{"compound": "hydroxylated m-ZrO2(-111), bridging OH coverage 4.5 nm⁻²", "system": "reaction O-H* + Ru(tmm)(CO)3 → O-Ru(CO)3(tmm·H)* (Ru(tmm)(CO)3 = tricarbonyl(trimethylenemethane)ruthenium) at a full inhibitor layer of butanethiol (bound by BuSH + OH* → C4H9S* + H2O; 3.0 per nm²), less one molecule per cell,, 1.33 nm² slab cell, gas phase at 10 Pa", "method": "transition-state theory on r2SCAN+rVV10", "remark": "not checked against measurements; an unconfirmed saddle; other bonds change too; the product can fall back, so it assumes a further step that takes 1 s; with estimated vibrations", "log10 of the net rate per site in s⁻¹, ignoring competing reactions (150 °C)": -10.4, "log10 of the net rate per site in s⁻¹, ignoring competing reactions (250 °C)": -11.0, "log10 of the net rate per site in s⁻¹, ignoring competing reactions (350 °C)": -11.4}
{"compound": "wurtzite AlN containing 41.7 at.% indium relative to total cations", "system": "zero external stress, random alloy modelled by one Al28In20N48 SQS", "method": "r2SCAN+rVV10", "remark": "this method missed its lab check", "electromechanical coupling kt² [%]": 5.2}
{"compound": "the gas-phase ligand exchange MoF6 + AlH(CH3)2 → MoHF5 + Al(CH3)2F", "method": "ωB97X-D3(BJ)", "Mo-F distance (reacting bond in the first reactant) [Å]": 1.82, "Mo-F Mayer bond order (reacting bond in the first reactant)": 0.97, "Hirshfeld charge on the Mo in the first reactant [e]": 1.15, "Al-H distance (reacting bond in the second reactant) [Å]": 1.59, "Al-H Mayer bond order (reacting bond in the second reactant)": 0.94, "Hirshfeld charge on the Al in the second reactant [e]": 0.55}
{"compound": "loss of H⁺ from [Zn(C2HO4)(H2O)4]⁺ to give [Zn(C2O4)(H2O)4] in water", "system": "ligand, in any protonation state: oxalate", "method": "ωB97M-V/SMD//B3LYP-D4 with 12 explicit outer waters plus a DLPNO-CCSD(T) correction found without them", "remark": "the same calculation in ωB97M-V/SMD missed its lab check; the method's mean absolute error on like measurements is 1.9 log units", "pKa at 25 °C": 0.1}
{"compound": "In-Ga-Zn oxide (amorphous, 1:1:2 metal atomic ratio)", "system": "In atom (bonded to 4 O and 1 H; to 5 O without the defect; 1.90 Å from the defect) at an O vacancy holding two H (charge +2; as one H on metal and a hydroxyl; the missing O was bonded to 1 In and 3 Zn; nearest metals Zn at 2.0 Å, Zn at 2.0 Å, In at 2.1 Å, Zn at 2.4 Å and Zn at 3.6 Å)", "method": "HSE06 on r2SCAN geometries", "remark": "such values missed their lab check, which had only other elements; a learned potential made the glass", "quadrupole coupling C_Q of ¹¹⁵In [MHz]": 203}
{"compound": "substitutional P on the Ti site in amorphous TiN", "system": "site average", "method": "PBEsol on r2SCAN geometries", "remark": "not checked against measurements; a learned potential made the glass", "substitution energy (against bulk P and bulk Ti) [eV]": 3.75}
{"compound": "[MoO2(C2H3O2)(OH)(H2O)2] in water", "system": "distorted octahedral, singlet, ligand bound by 1 carboxyl O; ligand, in any protonation state: acetate", "method": "B3LYP-D4/C-PCM with no outer waters", "bond length from Mo to the ligand's carboxyl O [Å]": 2.032, "bond length from Mo to oxo [Å]": 1.701, "bond length from Mo to hydroxide [Å]": 1.906, "shortest bond length from Mo to water [Å]": 2.318, "longest bond length from Mo to water [Å]": 2.360}
{"compound": "gas-phase dissociative ionization e⁻ + AlCl2(OiPr) → AlCl(OiPr) + Cl⁺ + 2 e⁻", "method": "CCSD(T)//ωB97X-D3(BJ)", "remark": "not checked against measurements", "thermochemical threshold energy at 0 K [eV]": 17.95}
{"compound": "gaseous bis(1-dimethylamino-2-methyl-2-propoxo)tin (Sn(dmamp)2)", "system": "Sn atom (bonded to 2 O and 2 N), free gas-phase molecule", "method": "PBEsol ΔSCF on r2SCAN+rVV10 geometries", "core-level Sn 3d5/2 binding-energy shift (relative to Sn bonded to 4 C in gaseous SnMe4) [eV]": -0.63}
{"compound": "gaseous GeBr2I⁺", "system": "singlet, cation of: dibromoiodogermyl radical", "method": "ωB97X-D3(BJ)", "Hirshfeld charge on the Ge atom [e]": 0.48, "Hirshfeld charge on each Br atom [e]": 0.13, "Hirshfeld charge on the I atom [e]": 0.26}
{"compound": "gaseous PhCHO", "system": "name: benzaldehyde", "method": "ωB97M-V//ωB97X-D3(BJ)", "vertical ionization energy [eV]": 9.61, "adiabatic ionization energy [eV]": 9.37, "adiabatic electron affinity [eV]": 0.36}
{"compound": "AlN", "space_group": "P63mc", "system": "substitutional O on the N site at the (10-10) IDB*, charge state +1", "method": "PBEsol on r2SCAN geometries", "remark": "not checked against measurements", "segregation energy (on the site nearest the fault plane, negative if bound) [eV]": -0.130}
{"compound": "β-Si3N4", "space_group": "P63/m", "system": "oxygen interstitial, -2 charge state, 1 × 10²⁰ defects per cm³, excluding scattering by free carriers, isotropic average", "method": "r2SCAN + T-matrix and Boltzmann transport", "remark": "this method missed its lab check on dopants that give free carriers; the defect's scattering is probably a little low; this method makes the pure crystal's conductivity far too high", "lattice thermal conductivity at 300 K (free paths limited by boundaries to 20 nm) [W/(m K)]": 17.9, "lattice thermal conductivity at 300 K (free paths limited by boundaries to 100 nm) [W/(m K)]": 36.4, "lattice thermal conductivity at 300 K (free paths limited by boundaries to 1000 nm) [W/(m K)]": 71.0}
{"compound": "first intermediate in the aqueous cleavage of the Si-N bond of Si(NH2)3-NHSiH3 (a cluster model of silicon nitride) by F⁻", "system": "3 further explicit waters, etchant at 1 mol/L, associative path; at this point: adduct", "method": "ωB97M-V/SMD//B3LYP-D4", "Si-N Wiberg bond order (bond to the leaving group)": 0.72, "intrinsic atomic orbital charge on the central Si [e]": 1.74, "intrinsic atomic orbital charge on the leaving N [e]": -1.18, "Si-F Wiberg bond order (new bond)": 0.39}
{"compound": "OH-terminated SiO2(101) (α-cristobalite, single silanols, 4.9 OH nm⁻²)", "system": "etch step (*O)3GeF + H2O(g) → (*O)2GeF(OH) + *OH (H2O breaking the Ge-O back bond; Ge in place of the reacting Si atom), A_cell = 1.63 nm²", "method": "transition-state theory on rev-vdW-DF2//r2SCAN+rVV10", "remark": "r2SCAN+rVV10 missed its lab check on barriers; a higher saddle may lie on the way", "log10 of the rate of crossing the barrier in s⁻¹ (from the gas at 1 Torr, per free site, 25 °C)": -8.4, "log10 of the rate of crossing the barrier in s⁻¹ (from the gas at 1 Torr, per free site, 250 °C)": -4.1, "log10 of the rate of crossing the barrier in s⁻¹ (from the gas at 1 Torr, per free site, 600 °C)": -1.7, "log10 of the rate constant of crossing the barrier in s⁻¹ (from the adsorbed state, 25 °C)": -8.1, "log10 of the rate constant of crossing the barrier in s⁻¹ (from the adsorbed state, 250 °C)": 0.4, "log10 of the rate constant of crossing the barrier in s⁻¹ (from the adsorbed state, 600 °C)": 4.9}
{"compound": "SnO2 (P42/mnm) with Cl on 3.12% of the O sites (1.7×10²¹ cm⁻³)", "system": "periodic array of neutral dopants, at the undoped r2SCAN lattice, site symmetry mm2, no spin-orbit coupling", "method": "TASK on r2SCAN geometries", "remark": "the same calculation in HSE06 missed its lab check; another form is close in energy, and other methods may prefer it", "rise of the absorption edge (undoped host with as many electrons in rigid bands) [eV]": 1.736, "optical effective mass (undoped host with as many electrons in rigid bands) [m_e]": 0.458, "unscreened plasma energy (undoped host with as many electrons in rigid bands) [eV]": 2.28}
{"compound": "Ce-alloyed polar Pca2₁ HfO2 with Ce on 6.25% of cation sites", "system": "on a (001) polar-phase template at 0% epitaxial strain, in its own energetically favored orientation, one Hf30Ce2O64 quasirandom configuration", "method": "LDA", "remark": "not checked against measurements", "energy relative to the polar Pca21 film [meV per formula unit]": 0.0}
{"compound": "ZnInGaO4", "space_group": "R3m", "system": "assuming an ordered atomic arrangement", "method": "HSE06 (partly with r2SCAN force constants)", "highest phonon frequency [THz]": 20.3, "direction-averaged slow transverse sound speed [km/s]": 3.12, "direction-averaged fast transverse sound speed [km/s]": 3.43, "direction-averaged longitudinal sound speed [km/s]": 6.48}
{"compound": "gold interstitial in amorphous TaN", "system": "relaxed from the largest voids, site-averaged", "method": "PBEsol on r2SCAN geometries", "remark": "not checked against measurements; a learned potential made the glass", "solution energy (against bulk Au) [eV]": 0.45}
{"compound": "Cl elimination from adsorbed cyclo[C(CH2CH3)(SiCl)CHCHCHCH] to adsorbed cyclo[C(CH2CH3)(Si)CHCHCHCH] plus adsorbed Cl on the Si-terminated NiSi2(111) surface", "method": "optB88-vdW//rev-vdW-DF2", "remark": "not checked against measurements", "reaction energy (each species adsorbed separately) [eV]": -0.10}
{"compound": "gas-phase GeH2(OH)⁺ production via e⁻ + GeH2(OH)2 → GeH2(OH)⁺ + OH + 2e⁻", "method": "B2GP-PLYP-D3(BJ)//ωB97X-D3(BJ)", "remark": "not checked against measurements", "thermochemical threshold energy at 0 K [eV]": 11.92}
{"compound": "dissociation of adsorbed Al(CH3CH(CH2)CH3)2 into adsorbed Al(CH3CH(CH2)CH3) and CH3CH(CH2)CH3 on Al/Rh-terminated RhAl(110)", "method": "rev-vdW-DF2", "Al-C distance in the transition state (breaking bond) [Å]": 2.69, "magnitude of the transition state's imaginary frequency (rigid slab) [cm-1]": 117, "net Bader charge on the adsorbate in the transition state [e]": 0.40, "zero-point correction to the forward barrier [eV]": 0.00}
{"compound": "In3AlAs4", "space_group": "P-43m", "system": "molybdenum substitutional on aluminum, ordered alloy", "method": "DD-RSH-CAM", "emission width at 300 K (hole capture at charge 0) [eV]": 0.26}
{"compound": "clean Si(001)-(2×1) with its surface layer replaced by Sb", "system": "reaction Si (adatom) + Sb (top layer) → Si (top layer) + Sb (adatom) (incorporation of an adatom), in-plane supercell area 2.36 nm²", "method": "rev-vdW-DF2//r2SCAN+rVV10", "remark": "not checked against measurements; includes a rearrangement of the surface; its electronic state is in doubt", "incorporation energy (negative if favourable) [eV]": -0.28}